HfONH [Pnma] by r²SCAN+D4 -> energy above the lowest-energy combination of other phases 33 meV/atom
cubic K2ZnPtF6 [Fm-3m, #225] by r2SCAN -> calculated minimum direct band gap 1.62 eV
monoclinic Li2Al4O7 [C2/m, #12] by r2SCAN -> magnetization M 0.0 μ_B/atom
orthorhombic Cs2MgBrCl3 [Pnma, #62] by an optimally tuned hybrid with spin-orbit coupling -> calculated VBM–CBM gap 8.4 eV
orthorhombic LiSbS2 [Pnma, #62] by PBE -> volume per atom 23 Å³/atom
NbBeB [I41md] by r2SCAN -> magnetization M 0.0 μ_B/atom
monoclinic MgMnFeF6 [C2/m, #12] by r²SCAN+U -> ρ 3.80 g cm⁻³, energy above the lowest-energy combination of other phases 7 meV/atom
RbCrF3 [C2/c] by r²SCAN+U -> largest atomic magnetic moment 3.11 μ_B, spontaneous magnetization 0.61 T
rhombohedral BeMnO3 [R-3c, #167] by PBE -> magnetization M 0.0 μ_B/atom
cubic ordered CsI0.25Br0.75 [Im-3m, #229] by rev-vdW-DF2 -> E_form -1.8 eV/atom
triclinic V3TeBr7 [P1, #1] by r²SCAN+U+rVV10 -> magnetization M 0.5 μ_B/atom
NbFe [Pm-3m] by r2SCAN -> volume per atom 15 Å³/atom